| formula | space group | case | experiment | theory | remark | electron band mass [m_e] |
|---|---|---|---|---|---|---|
| GeHfO$_8$Si$_2$ | P3m1 | - | - | revTPSS | - | 0.67 |
| MoO$_6$W | Cmm2 | +3% uniaxial deformation along [001], cell otherwise fixed | - | DFT (PBE) | doubtful | 0.41 |
| HfN$_4$Si$_2$ | P2$_1$/m | - | - | DFT (PBE) | - | 0.96 |
| HfZr2GeO8 | Amm2 | - | - | r2SCAN meta-GGA | - | 0.64 |
| 6H-SiC | P63mc | +2.4% biaxial strain in the (11-20) plane, other dimensions held | unstrained SiC (6H, P63mc): electron mass = 0.69 m_e | DFT (PBEsol) | - | 0.50 |
| Be$_3$HgS$_2$Se$_2$ | Pmm2 | (010) biaxial strain, ε$_∥$ = +2%, ε$_⊥$ = 0 | - | r2SCAN+SOC | - | 0.28 |
| Sb2Ge3O9 | - | sheet, +1.5% uniaxial strain in its plane, at right angles to a shortest lattice vector | - | DFT-LDA | - | 5.40 |
| CrLiO$_2$ | C2/m | - | - | RPBE | doubtful | 1.80 |
| Ga2AlN3 | P3m1 | - | - | DFT (PBE) | - | 0.21 |
| CdO$_2$Sn | P4mm | lattice parameters set to MgSnO$_2$ values | - | DFT-LDA | - | 0.32 |
| CaGa4O7 | C2/c | +2% biaxial strain in the (001) plane | - | DFT (PBE) | - | 0.35 |
| KO$_6$ScSn$_2$ | Pmm2 | (010) in-plane biaxial strain of -0.75% | - | DFT (PBE) | - | 0.29 |